formula	space group	system	lab value	theory	result
YSc2InN4	Pmm2, No. 25	(001) in-plane biaxial strain of -2%	-	HSE06	calculated E_g^dir 1.686 eV
W4CS	I-4m2, No. 119	-	-	PBE	E_form 0.49 eV/atom
Hf2TaNbN4	P-6m2	P-6m2 order with 40% unlike pairs	-	r2SCAN	volume 11.0 Å^3/atom
2H-PbI2	P-3m1	-1.2% biaxial strain in the (0001) plane	unstrained PbI2 (P-3m1): static permittivity = 20.8 (at 0.5 to 1 MHz)	PBE+D3(BJ)	static dielectric constant κ 15.7
zinc-blende AlP	F-43m, No. 216	at p = 6 GPa	AlP (F-43m) at ambient pressure: electronic permittivity = 7.54; AlP (zincblende, F-43m) at ambient pressure: refractive index = 3 (298 K)	PBEsol	average electronic part of the relative permittivity 8.280; static refractive index n(0) averaged over directions 2.877; extraordinary minus ordinary refractive index 0.000
TiSi	Cmmm	+2.25% biaxial strain in the (001) plane	-	r2SCAN	volume 14.8 Å^3/atom
W3Ge2Si4	I4/mmm, No. 139	-	-	PBEsol	unit-cell edge length a 3.239 angstrom; unit-cell parameter c 23.83 angstrom; mass per unit volume 10.75 g cm⁻³; average nearest-neighbor distance ⟨d_NN⟩ 2.605 angstrom; minimum distance from Ge to its nearest neighbors 2.655 angstrom; largest Ge–ligand distance in the first coordination shell 2.687 angstrom
ZnNi3O4	R-3m	-1% biaxial strain in the (0001) plane	-	PBEsol	unit-cell edge length a 5.832 angstrom; unit-cell parameter c 7.272 angstrom; mass per unit volume 7.105 g cm⁻³; average nearest-neighbor distance ⟨d_NN⟩ 2.074 angstrom; minimum distance from Ni to its nearest neighbors 2.074 angstrom; largest Ni–ligand distance in the first coordination shell 2.074 angstrom